Calculated properties

KRbEu2O4 in #10, superlattice with 1/1 periodicity by GGA-PBEsol -> average distance from Rb to its 6 nearest neighbors 2.861 angstrom, average distance from K to its 6 nearest neighbors 2.846 angstrom